Compound & System & Method & Remark & Result \\
\hline
O2 on Si-terminated C54-TiSi2(111) & - & RPBE//rev-vdW-DF2 & the same calculation in rev-vdW-DF2 missed its lab check; some starts fell apart, so it may be short-lived & adsorption energy E_ads (negative = bound) -1.80 eV; formation energy w.r.t. H2O(g) + H2(g) 2.92 eV \\
adsorbed C2H6 on clean InP(110) & 0.68 intact molecules per nm² & rev-vdW-DF2//r2SCAN+rVV10 & the same calculation in r2SCAN+rVV10 missed its lab check & adsorption energy (negative if bound) -0.25 eV \\
AlMe3 adsorbed on fluorinated monoclinic HfO2(001), with 7.6 bridging F per nm² & 0.95 intact molecules per nm² & RPA@PBEsol//r2SCAN+rVV10 & not checked against measurements; one of several forms of this termination; counts from the monomer, though the vapour can be largely dimers; the surface is metastable, as it has a lower form & adsorption energy (negative if bound) -1.53 eV \\
HCl on an AlN(0001) slab with NH2 on three out of four top Al atoms and NH3 on the others & 1.00 intact molecules per nm² & r2SCAN+rVV10 & not checked against measurements; the slab has an unscreened polarization field; at best metastable, as a reacted form is lower in r2SCAN+rVV10 & adsorption energy (negative if bound) -0.16 eV \\
HCl adsorbed on bare bixbyite In2O3(111) & coverage 0.56 per nm², intact & ωB97M-V//r2SCAN+rVV10 & not checked against measurements; at best metastable, as a reacted form is lower in r2SCAN+rVV10 & adsorption energy (negative if bound) -0.40 eV \\
HCOOH on CO-precovered Rh(111) (6.0 CO/nm²) & 1.01 nm² of surface per periodic cell & rev-vdW-DF2 & this method missed its lab check on clean surfaces & adsorption energy E_ads (negative = bound) -0.99 eV \\
SiH4 on the rutile TiO2 (110) surface, bare & 0.87 intact molecules per nm² & RPA@PBEsol//r2SCAN+rVV10 & not checked against measurements; depends on the slab's thickness; at best metastable, as a reacted form is lower in r2SCAN+rVV10 & adsorption energy (negative if bound) -0.36 eV \\
Zr(NEtMe)4 adsorbed on fluorinated β-Ga2O3(010), with 2.9 terminal F and 8.7 bridging F per nm² & coverage 0.49 per nm², intact & ωB97M-V//r2SCAN+rVV10 & not checked against measurements; the surface is metastable, as it has a lower form; a bond of the surface opens & adsorption energy (negative if bound) -3.72 eV \\
CH3C(CH3)C(CH3)CH3 adsorbed on the (100) facet of RuAl with Al as the terminating layer & - & RPBE//rev-vdW-DF2 & the same calculation in rev-vdW-DF2 missed its lab check & adsorption energy E_ads (negative = bound) 0.57 eV; formation energy w.r.t. CH4(g) + H2(g) 5.81 eV \\
hydroxylated α-Al2O3(0001) (15.3 bridging OH per nm²) with adsorbed MoOCl4 & 0.73 intact molecules per nm² & rev-vdW-DF2//r2SCAN+rVV10 & not checked against measurements; a bond of the surface opens & adsorption energy (negative if bound) -0.83 eV \\
NO adsorbed on Al-terminated γ-TiAl(110) & - & rev-vdW-DF2 & this method missed its lab check & adsorption energy E_ads (negative = bound) -3.87 eV; formation energy relative to NH3(g), H2O(g) and H2(g) 0.35 eV \\
ScCl3 adsorbed on Al/Sc-terminated Al3Sc(111) precovered with 16.4 Al per nm² & 1.16 nm² cell & r2SCAN+rVV10//rev-vdW-DF2 & the same calculation in rev-vdW-DF2 missed its lab check on clean surfaces; the surface itself rearranges & adsorption energy E_ads (negative = bound) -2.67 eV; change in adsorption energy relative to the clean surface (positive = weaker binding) 0.45 eV \\
trimethyl(pyrrolidino)silane adsorbed on Ru(0001), with a full layer of H in fcc hollows & 0.99 intact molecules per nm² & rev-vdW-DF2 & not checked against measurements & adsorption energy (negative if bound) -0.71 eV \\
Al(N(CH3)2)2Br/Al3Ta(110) (Al-terminated) & - & RPBE//rev-vdW-DF2 & the same calculation in rev-vdW-DF2 missed its lab check & adsorption energy E_ads (negative = bound) -1.56 eV; ΔE_form, energy zero set by solid Al and HBr, CH4, NH3 and H2 gases 1.64 eV \\
CpH adsorbed on bare NiAl(110) & 1.08 intact molecules per nm² & rev-vdW-DF2 & the same calculation in r2SCAN+rVV10 missed its lab check & adsorption energy (negative if bound) -0.66 eV \\
HF adsorbed on bare Pt(111) & coverage 0.94 per nm², intact & r2SCAN+rVV10 & this method missed its lab check & adsorption energy (negative if bound) -0.24 eV \\
HI adsorbed on the Al/Co-terminated CoAl(110) surface & - & rev-vdW-DF2 & this method missed its lab check & adsorption energy E_ads (negative = bound) -0.66 eV \\
SiH4–MoSi2(110) adsorption system (tetragonal substrate, molybdenum/silicon surface termination) & - & r2SCAN+rVV10//rev-vdW-DF2 & the same calculation in rev-vdW-DF2 missed its lab check & adsorption energy E_ads (negative = bound) -1.41 eV \\
TiCl4 on a GaN(0001) slab with OH on three out of four top Ga atoms and H2O on the others & 0.95 intact molecules per nm² & rev-vdW-DF2//r2SCAN+rVV10 & not checked against measurements; partly dissociated, with a bond stretched by over 18%; the slab has an unscreened polarization field; the surface is metastable, as it has a lower form; a bond of the surface opens & adsorption energy (negative if bound) -1.00 eV \\
CH2 on α-quartz SiO2(0001) with 9.7 geminal silanols per nm² & 0.70 intact molecules per nm² & HSE06-D3//r2SCAN+rVV10 & the same calculation in r2SCAN+rVV10 missed its lab check; at best metastable, as a reacted form is lower in r2SCAN+rVV10 & adsorption energy (negative if bound) -0.88 eV \\
SiMe3Cl adsorbed on bare Ge(100), with buckled dimers (p(2×2)) & 0.78 intact molecules per nm² & r2SCAN+rVV10 & this method missed its lab check & adsorption energy (negative if bound) -0.61 eV \\
C2H6 adsorbed on 4H-SiC(0001) with monolayer OH termination of the top Si atoms & 1.02 intact molecules per nm² & r2SCAN+rVV10 & not checked against measurements; an idealized termination & adsorption energy (negative if bound) -0.21 eV \\
AlMe3 adsorbed on bare hexagonal La2O3(0001) & 0.83 intact molecules per nm² & RPA+rSE@PBEsol//r2SCAN+rVV10 & not checked against measurements; counts from the monomer, though the vapour can be largely dimers & adsorption energy (negative if bound) -2.36 eV \\
SiCl(CH3)3 on Co(0001) & - & rev-vdW-DF2 & this method missed its lab check & adsorption energy E_ads (negative = bound) -0.55 eV; reaction energy of formation from gaseous CH4, SiH4, HCl and H2 -0.89 eV \\